We ran RPA@r²SCAN on trigonal BaSr<sub>2</sub>Bi<sub>2</sub> (space group P-3m1, no. 164) (remark: doubtful: it includes the strain energy of another functional's geometry) and found that its energy of mixing from Sr3Bi2 and Ba3Bi2 in the P-3m1 structure is -12.74 meV/atom.